Computed values

Calculations on a neutral Mg vacancy in MgFeRhPt in F-43m (32-atom cell) with DFT (r2SCAN) yield a D(E) averaged from about 0.4 eV below to about 0.4 eV above EF of 0.609 states/eV per atom, a spin polarization ratio near the Fermi energy of -58.94 %, a net μ_spin per cell of 36.51 Bohr magnetons and a largest local spin magnetic moment μ_spin of 3.575 Bohr magnetons.

Calculations on a neutral Mg vacancy in MgTi2Pd4Zn in R-3m (32-atom cell) with DFT (LDA) yield a D(E) averaged from about 0.4 eV below to about 0.4 eV above EF of 0.887 states/eV per atom.

With r2SCAN+D3(BJ), we obtain for a Sn(As) center in AsCu3S2Se2 in #42 (1 in 4) a D(E) averaged from about 0.4 eV below to about 0.4 eV above EF of 0.330 states/eV per atom.

Calculations on Ga2MgRu in #14 with BEEF-vdW yield a D(E) averaged from about 0.4 eV below to about 0.4 eV above EF of 0.417 states/eV per atom.